- L10 ZnPd [#123], +1.6% [001] uniaxial strain, lateral dimensions fixed: PET-MAD-S 1.6 (machine-learned potential) lowest zone-center optical phonon frequency (negative if imaginary) 168.9 cm^-1